| Compound | System | Method | Remark | Core-level C 1s binding-energy shift (relative to C bonded to 3 H and N in gaseous Sb(NMe2)3) [eV] | Final-state (screening) part of the C 1s shift (relative to C bonded to 3 H and N in gaseous Sb(NMe2)3) [eV] |
|---|---|---|---|---|---|
| (101)-oriented α-cristobalite SiO2 with a single-silanol surface concentration of 4.9 × 10¹⁴ cm⁻² | C atom (in C2H7NOSb; bonded to 3 H and N; C-N 1.46 Å) of the adsorbed product of the step O-Sb(NMe2)2* + H2O → O-Sb(NMe2)(OH)* + HNMe2 (earlier: Sb(NMe2)3 binds at O-H and loses NMe2 as HNMe2), coverage 0.61 per nm² | r²SCAN ΔSCF on r²SCAN+rVV10 geometries | not checked against measurements; the product may have lower forms; less sure, as electrons probably drifted into a level that the hole pulls down | 0.53 | -0.47 |